Crystal & Symmetry & Case & Functional & Result \\
\hline
YLuTa2O8 & P2 & - & PBEsol & calculated min. direct gap 4.357 eV \\
In3GaN4 & P3m1 & +1.5% biaxial strain in the (0001) plane, other dimensions held & PET-OMat-S (machine-learned potential) & strain energy 6.100 meV per atom; mean in-plane stress σ$_∥$ (positive = tensile) 4.225 GPa \\